Simulation summary

NiCu7 in Cmmm by EAM (force field) → lowest q = 0 optical phonon frequency ν<sub>opt</sub> (minus sign if imaginary) 105.9 cm⁻¹
CoAuPb4 in I422 by MACE-MPA-0 (machine-learned potential) → lowest q = 0 optical phonon frequency ν<sub>opt</sub> (minus sign if imaginary) 12.55 cm⁻¹